{"formula": "Ag2Au2GeSb3", "sg": "P4/mmm, #123", "xc": "rMS-RPBEl", "remark": "doubtful: it includes the strain energy of another functional's geometry", "energy of mixing from Au4GeSb3 and Ag4GeSb3 in the Pm-3m structure [meV/atom]": 5.497}